NaLi2TaSSe3 (Cm) was studied in GGA-PBEsol, where its bulk modulus equals 9 GPa.